DFT results

Q: What does r²SCAN give for Au$_{3}$AsS$_{3}$ [R3m]?
A: The orientationally averaged effective hole mass (harmonic average) is 1.327 m_0.

Task: estimate the PBEsol result for Zr$_{2}$Sr$_{3}$O$_{7}$ [I4/mmm].
Answer: orientationally averaged effective hole mass (harmonic average) 1.367 m_0

Task: estimate the LDA result for HfTiO4 [P-4m2] (remark: doubtful).
Answer: orientationally averaged effective hole mass (harmonic average) 1.089 m_0

Q: What does r²SCAN give for In2GaSe3 [C2/m]?
A: The orientationally averaged effective hole mass (harmonic average) is 0.279 m_0.

Task: estimate the WC result for ordered InGa$_{0.5}$Al$_{0.5}$O$_{3}$ [P$\bar{6}$m2] (-2.25% biaxial strain in the (0001) plane, other dimensions held) (remark: doubtful).
Answer: orientationally averaged effective hole mass (harmonic average) 1.956 m_0

Q: What does LDA give for ordered PbS$_{0.25}$Se$_{0.25}$Te$_{0.5}$ [R3m] (remark: doubtful: the gap is so narrow that the bands may be inverted)?
A: The orientationally averaged effective hole mass (harmonic average) is 0.090 m_0.

Task: estimate the PW91 result for Na2PtC2 [P-3m1] (remark: doubtful).
Answer: orientationally averaged effective hole mass (harmonic average) 0.531 m_0

Q: What does rev-vdW-DF2 give for W4S3Se5 [P3m1]?
A: The orientationally averaged effective hole mass (harmonic average) is 0.862 m_0.

Task: estimate the PBEsol result for a sheet of Bi$_{2}$Te$_{2}$Se (-0.75% biaxial strain in its plane).
Answer: orientationally averaged effective hole mass (harmonic average) 0.293 m_0

Q: What does PBE give for PbCdF4 [P4/mmm] (-1.5% uniaxial strain along [110]) (remark: doubtful)?
A: The orientationally averaged effective hole mass (harmonic average) is 2.422 m_0.

Q: What does r²SCAN give for NbTaO$_{5}$ [Pm] (+1% biaxial strain in the (001) plane) (remark: doubtful)?
A: The orientationally averaged effective hole mass (harmonic average) is 2.180 m_0.

Task: estimate the LDA result for rhombohedral lanthanum aluminium oxide [R$\bar{3}$c] (+1% biaxial strain in the (0001) plane).
Answer: orientationally averaged effective hole mass (harmonic average) 1.074 m_0, E(ε) − E(0) 2.713 meV/atom and ⟨σ$_{∥}$⟩ (tension positive) 4.439 GPa

Q: What does LAK give for Sr2ZrSnO6 [P4/mcc] (remark: doubtful)?
A: The orientationally averaged effective hole mass (harmonic average) is 2.082 m_0.

Q: What does LDA give for InCl (indium monochloride) [I4/mmm]?
A: The orientationally averaged effective hole mass (harmonic average) is 0.521 m_0.

Task: estimate the PBE result for K$_{3}$SbTe$_{4}$ [I$\bar{4}$3m].
Answer: orientationally averaged effective hole mass (harmonic average) 0.913 m_0

Q: What does PBEsol give for ordered Mg$_{0.5}$Zn$_{0.5}$SiN$_{2}$ [P2$_{1}$] (remark: doubtful)?
A: The orientationally averaged effective hole mass (harmonic average) is 1.290 m_0.

Task: estimate the PBE result for YH$_{3}$O$_{3}$ [P6$_{3}$/m] (on the lattice of PrH3O3).
Answer: orientationally averaged effective hole mass (harmonic average) 1.133 m_0

Q: What does PBEsol give for LuAl3O6 [R3]?
A: The orientationally averaged effective hole mass (harmonic average) is 2.377 m_0.

Q: What does rev-vdW-DF2 give for SnSiC2 [P-6m2]?
A: The orientationally averaged effective hole mass (harmonic average) is 0.596 m_0, the polycrystalline shear modulus in the Voigt-Reuss-Hill approximation is 34.93 GPa, the E$_{VRH}$ is 90.58 GPa, the elastic stiffness coefficient c$_{11}$ is 356.0 GPa and the elastic stiffness coefficient c$_{12}$ is 171.8 GPa.

Q: What does PBEsol give for ordered Cd$_{0.25}$Zn$_{0.75}$Se$_{0.5}$Te$_{0.5}$ [Pm] (+2.4% biaxial strain in the (001) plane, other dimensions held) (remark: doubtful)?
A: The orientationally averaged effective hole mass (harmonic average) is 0.467 m_0.

Task: estimate the LDA result for ordered Hf$_{0.5}$Ti$_{0.5}$Cl$_{4}$ [P2] (remark: doubtful).
Answer: orientationally averaged effective hole mass (harmonic average) 1.881 m_0

Q: What does PBEsol give for Sc3InN4 [R-3m] (+2.4% uniaxial strain along [0001])?
A: The orientationally averaged effective hole mass (harmonic average) is 0.394 m_0, the E(ε) − E(0) is 7.210 meV/atom and the uniaxial tensile stress (negative in compression) is 8.610 GPa.

Task: estimate the rSCAN result for BeAl2P2S [P-6m2].
Answer: orientationally averaged effective hole mass (harmonic average) 0.415 m_0

Q: What does WC give for a sheet of BiSc$_{2}$SbSe$_{4}$Te$_{2}$ (-2% biaxial strain in its plane)?
A: The orientationally averaged effective hole mass (harmonic average) is 0.399 m_0.